First-principles data

Task: estimate the SevenNet-l3i5 (machine-learned potential) result for Ga₂InP₃ in #8.
Answer: heat of formation -0.3 eV/atom

Task: estimate the PBE+D3(BJ) result for a sheet of MgZnBr4 in C2/m (1 layer).
Answer: heat of formation -1.3 eV/atom

Task: estimate the MACE-MPA-0 (machine-learned potential) result for Na₄O₈SSe in #22.
Answer: heat of formation -1.7 eV/atom

Task: estimate the r²SCAN result for ordered Ge₀.₇₅Sn₀.₁₂₅Si₀.₁₂₅ in #6.
Answer: heat of formation 0.1 eV/atom

Q: What does PBEsol give for wurtzite aluminum phosphide (remark: doubtful: it includes the strain energy of another functional's geometry)?
A: The heat of formation is -0.6 eV/atom.
In the lab, AlP (zincblende, F-43m) shows a formation enthalpy of -164.4 kJ/mol (298.15 K).

Task: estimate the MACE-MPA-0 (machine-learned potential) result for lithium thiogallate in #160.
Answer: heat of formation -0.9 eV/atom

Q: What does r²SCAN give for Hf2Ni3Si4 in Cmce?
A: The heat of formation is -0.8 eV/atom.

Q: What does PBE+D3(BJ) give for MoSeTe in #11?
A: The heat of formation is -0.4 eV/atom.

Q: What does optB88-vdW give for GeIn₂Te₄ in #166 (remark: doubtful: it includes the strain energy of another functional's geometry)?
A: The heat of formation is -0.2 eV/atom.

Q: What does LDA give for ordered W₀.₅Mo₀.₅O₂ in #187 (remark: doubtful: it includes the strain energy of another functional's geometry)?
A: The heat of formation is -2.3 eV/atom.

Task: estimate the rev-vdW-DF2 result for Sn3GeAsS2Cl in Pm.
Answer: heat of formation -0.5 eV/atom

Task: estimate the PBE result for Cs₄FP in #31 (remark: doubtful: it includes the strain energy of another functional's geometry).
Answer: heat of formation -0.9 eV/atom

Task: estimate the r²SCAN result for Sc2TaNbO8 in P1 (remark: doubtful: it includes the strain energy of another functional's geometry).
Answer: heat of formation -3.4 eV/atom

Q: What does PET-MAD-S 1.6 (machine-learned potential) give for Cd3S2Se in C2/m?
A: The heat of formation is -0.7 eV/atom.

Task: estimate the PBE result for B₃LiS₆Sr in #9.
Answer: heat of formation -0.9 eV/atom

Task: estimate the PBE+D3(BJ) result for SnPtS4 in P2/m.
Answer: heat of formation -0.5 eV/atom

Q: What does PBE+D3(BJ) give for vanadyl arsenate in #2?
A: The heat of formation is -1.6 eV/atom.

Task: estimate the SCAN result for As₃Cl₃Cs₄ in #8 (remark: doubtful: it includes the strain energy of another functional's geometry).
Answer: heat of formation -1.3 eV/atom

Task: estimate the PBE+D3 result for BiSSb₃Se₄Te in #8 (remark: doubtful: it includes the strain energy of another functional's geometry).
Answer: heat of formation -0.2 eV/atom

Q: What does MS2 give for Be2Zn6S6TeSe in Pm (remark: doubtful: it includes the strain energy of another functional's geometry)?
A: The heat of formation is -0.7 eV/atom.

Task: estimate the r²SCAN result for HSi in #164 (remark: doubtful: it includes the strain energy of another functional's geometry).
Answer: heat of formation 0.0 eV/atom

Task: estimate the PBEsol result for AgBeGaS₃ in #2.
Answer: heat of formation -0.6 eV/atom

Q: What does SCAN give for CaBe2As2 in P-3m1 (remark: doubtful: it includes the strain energy of another functional's geometry)?
A: The heat of formation is -0.7 eV/atom.

Task: estimate the PBEsol result for ordered YTa₀.₅Nb₀.₅O₄ in #2.
Answer: heat of formation -3.2 eV/atom